Computed values

crystal & space group & case & method & remark & result & experimental value \\
\hline
(010) AgH$_{3}$NBr surface & P2$_{1}$/m & 11.8 Å thick film & HSE06 hybrid DFT & - & theoretical energy gap 3.71 eV & - \\
V$_{2}$NiSe$_{6}$ & C2/m & - & r²SCAN+D3(BJ) & - & unit-cell parameter a 12.34 Å; b lattice parameter 3.218 Å; lattice constant c 10.05 Å; volumetric mass density 5.958 g cm⁻³; nearest-neighbor distance averaged over all atoms 2.388 Å; β angle of the conventional unit cell 117.6 deg & - \\
(101) Tl$_{2}$SeI$_{4}$ surface & I4/mmm & 5.9 Å thick film & HISS & - & electron affinity χ 3.57 eV & - \\
GaAg$_{2}$Ca$_{4}$ & R$\bar{3}$m & - & r²SCAN-L & doubtful: it includes the strain energy of another functional's geometry & ΔH$_{f}$ -0.28 eV/atom & - \\
Zr$_{4}$C$_{2}$SbS & P$\bar{6}$m2 & - & HSE06 hybrid DFT & - & electronic DOS in a window of about ±0.2 eV centered on the Fermi energy 0.318 states/eV per atom & - \\
vysotskite (PdS) & - & Bi$_\text{Pd}$ (site 3 of 3), 1/16 substitution & r²SCAN+rVV10 & - & theoretical electronic gap between occupied and empty levels 0.000 eV & - \\
AuGa & - & (10-10) film, about 10 Å thick, with Pb for the outermost Ga & vdW-DF-cx & - & electron work function 3.70 eV & - \\
cinnabar-type HgTe & - & Fe$_\text{Hg}$, 1/12 substitution & DFT (PBEsol) & doubtful: the moment doesn't fit the electron count, so bands are partly filled on this k-mesh & total magnetization of the cell 3.889 μB; largest single-site spin moment (m$_{max}$) 3.069 μB & - \\
Sn$_{2}$AgSb & R$\bar{3}$m & - & r2SCAN meta-GGA & - & volume per atom 26.2 Å3/atom & - \\
Na5RuO4 & C2/m & - & SevenNet-0 (machine-learned potential) & - & Debye temperature from elastic constants 332.0 K & - \\
(100) Bi$_{2}$Y$_{2}$Ba$_{2}$S surface & I4/mmm & 5.2 Å thick film & DFT (PBEsol) & - & electronic DOS in a window of about ±0.2 eV centered on the Fermi energy 1.395 states/eV per atom & - \\
PtNiFe$_{6}$N$_{2}$ & Fm$\bar{3}$m & - & DFT (PBEsol) & - & mixing energy relative to Fe$_{3}$PtN and Fe$_{3}$NiN in the Pm$\bar{3}$m structure 3.995 meV per atom; shear sound speed (polycrystalline) 3.279 km/s; Debye temperature from elastic constants 495.4 K & - \\
NbNa$_{3}$Se$_{4}$ & I$\bar{4}$3m & - & MS2 & doubtful: it includes the strain energy of another functional's geometry & ΔH$_{f}$ -1.00 eV/atom & - \\
coesite (SiO$_{2}$) & C2/c & - & HSE12s & - & theoretical maximum gap around the Fermi energy 8.184 eV; theoretical electronic gap between occupied and empty levels 8.184 eV & SiO2 (phase not stated): band gap 9.0 eV (300 K) \\
(100) GaNi$_{2}$La$_{2}$ surface & P4/mbm & 3.6 Å thick film & DFT-LDA & doubtful: it includes the strain energy of another functional's geometry & E$_{surf}$ 1.25 J/m² & - \\
CdMg$_{3}$CsAs$_{3}$ & Pmm2 & - & DFT-LDA & - & theoretical maximum gap around the Fermi energy 0.975 eV; theoretical electronic gap between occupied and empty levels 0.975 eV & - \\